Computed values

DD-RSH-CAM predicts that C on Ga's site in Ga7AlAs8 (F-43m) (an ordered alloy, on the 4a site with 4 As neighbours at a mean 2.46 Å) (remark: a further charge may be stable; this method missed its lab check) has a highest stable charge state of 1 e and a lowest stable charge state of -1 e. DD-RSH-CAM gives Ge-site Mn in rutile GeO2 (remark: this method missed its lab check) a highest stable charge state of 1 e and a lowest stable charge state of -1 e. HSE06 hybrid DFT predicts that P-site Cl in ordered Ga0.75Al0.25P (P-43m) (alloy with ordered site occupancies) has a highest stable charge state of 2 e and a lowest stable charge state of 0.00 e. DD-RSH-CAM gives Mn on Zn's site in MgZnO2 (Pmc21) (an ordered alloy) (remark: this method missed its lab check) a highest stable charge state of 2 e and a lowest stable charge state of 0.00 e. DD-RSH-CAM predicts that Ag in an interstitial position in ordered AlSb0.5As0.5 (P-4m2) (alloy with ordered site occupancies) (remark: a lower state may be missing; this method missed its lab check) has a highest stable charge state of 1 e and a lowest stable charge state of 0.00 e. r2SCAN with HSE06 band edges gives Al-site Ti in ordered AlSb0.125As0.875 (F-43m) (ordered alloy, 16e Wyckoff site, 4-fold As coordination, average bond length 2.48 Å) (remark: this method missed its lab check) a highest stable charge state of 1 e and a lowest stable charge state of -1 e. HSE06 hybrid DFT predicts that W on In's site in InAl3As4 (P-43m) (an ordered alloy) has a highest stable charge state of 1 e and a lowest stable charge state of -1 e. HSE06 hybrid DFT gives Al-site Ru in Al7BN8 (Cm) (ordered alloy, Wyckoff position 4b, coordinated by 4 N at an average distance of 1.90 Å) a highest stable charge state of 3 e and a lowest stable charge state of -3 e. r2SCAN with HSE06 band edges predicts that Au in an interstitial position in zircon (ZrSiO4) (remark: a lower state may be missing; a charge may not be stable; the carriers may be the host's own; a further charge may be stable) has a highest stable charge state of 4 e. HSE06 hybrid DFT gives OH on S's site in free-standing monolayer GeS (puckered) a most positive stable charge state of 1 e and a most negative stable charge state of -1 e. r2SCAN with HSE06 band edges gives In-site vanadium in ordered In0.125Al0.875N (Cm) (alloy with ordered site occupancies) (remark: this method missed its lab check) a highest stable charge state of 2 e and a lowest stable charge state of 0.00 e. dielectric-dependent range-separated hybrid r2SCAN gives 2H-MoSe2 (monolayer, free-standing), defect: CH3_Se a most positive stable charge state of 1 e and a most negative stable charge state of -1 e. r2SCAN with HSE06 band edges gives La-site Pd in cubic La2O3 (Ia-3) (substitutional site 8a, coordination number 6 with O ligands, mean bond length at the site 2.45 Å) (remark: a further charge may be stable) a highest stable charge state of 3 e and a lowest stable charge state of -3 e. HSE06 hybrid DFT gives Mg in an interstitial position in Bi3SbTe6 (R-3m) (alloy with ordered site occupancies) (remark: a further charge may be stable; a lower state may be missing; this method missed its lab check) a highest stable charge state of 2 e and a lowest stable charge state of 0.00 e. DD-RSH-CAM gives Al-site Si in ordered AlSb0.75As0.25 (P-43m) (alloy with ordered site occupancies) (remark: this method missed its lab check) a highest stable charge state of 1 e and a lowest stable charge state of 0.00 e. r2SCAN with HSE06 band edges gives Si-site vanadium in zinc-blende Ge0.5Si0.5 (remark: a charge may not be stable; a further charge may be stable; this method missed its lab check) a highest stable charge state of 0.00 e. r2SCAN with HSE06 band edges predicts that Sn on C's site in Si2CN4 (Aea2) (remark: a further charge may be stable) has a highest stable charge state of 2 e and a lowest stable charge state of -2 e. HSE06 hybrid DFT gives Cd-site Au in zinc-blende CdS (F-43m) (remark: a further charge may be stable) a highest stable charge state of 2 e and a lowest stable charge state of -1 e. HSE06 hybrid DFT gives Al-site Nb in luzonite Ga0.75Al0.25As (alloy with ordered site occupancies) a highest stable charge state of 1 e and a lowest stable charge state of 0.00 e. DD-RSH-CAM gives Nb on Al's site in rhombohedral LaAlO3 (R-3c) a highest stable charge state of 2 e and a lowest stable charge state of -1 e. DD-RSH-CAM predicts that interstitial Cl in Mg3CdTe4 (P-43m) (an ordered alloy) (remark: a lower state may be missing; a charge may not be stable; a further charge may be stable; the guest may have taken a host atom's site; this method missed its lab check) has a highest stable charge state of 2 e. DD-RSH-CAM gives Ge-site Pt in ordered GeSe0.25S0.75 (P-1) (ordered alloy, Wyckoff position 2i with 2 S and 1 Se neighbors at an average distance of 2.48 Å) (remark: a charge may not be stable; a further charge may be stable) a highest stable charge state of 1 e. HSE06 hybrid DFT predicts that B on Sc's site in ScAl7N8 (Cm) (an ordered alloy) has a highest stable charge state of 1 e and a lowest stable charge state of 0.00 e. HSE06 hybrid DFT predicts that P-site C in ordered Ga0.25Al0.75P (P-43m) (alloy with ordered site occupancies) (remark: not checked against measurements) has a highest stable charge state of 0.00 e and a lowest stable charge state of -1 e. DD-RSH-CAM predicts that Ag in an interstitial position in Dy2O3 (Ia-3) (remark: a lower state may be missing; the carriers may be the host's own; a charge may not be stable; a further charge may be stable; this method missed its lab check) has a highest stable charge state of 3 e. r2SCAN with HSE06 band edges gives Au on Hf's site in HfZrO4 (P21) (an ordered alloy) a highest stable charge state of 1 e and a lowest stable charge state of -3 e. HSE06 hybrid DFT predicts that Co in an interstitial position in zinc-blende InSb (F-43m) (remark: a lower state may be missing; a further charge may be stable; this method missed its lab check) has a highest stable charge state of 1 e and a lowest stable charge state of 0.00 e. HSE06 hybrid DFT gives Al-site Ta in MgAl2O4 spinel (Fd-3m) a highest stable charge state of 2 e and a lowest stable charge state of -1 e. r2SCAN with HSE06 band edges gives In-site Au in wurtzite InN (P63mc) (remark: a further charge may be stable; this method missed its lab check) a highest stable charge state of 2 e and a lowest stable charge state of 0.00 e. r2SCAN+rVV10 with HSE06 band edges predicts that Nb on Al's site in AlSb (F-43m) (remark: a further charge may be stable) has a highest stable charge state of 1 e. HSE06 hybrid DFT gives Ru in an interstitial position in ordered Mg0.25Zn0.75Se (P-43m) (alloy with ordered site occupancies) (remark: a lower state may be missing; this method missed its lab check) a highest stable charge state of 2 e and a lowest stable charge state of 0.00 e. HSE06 hybrid DFT predicts that Ti-site Ca in tetragonal BaTiO3 (remark: the perfect host is probably unstable at 0 K; a further charge may be stable) has a highest stable charge state of 0.00 e and a lowest stable charge state of -2 e.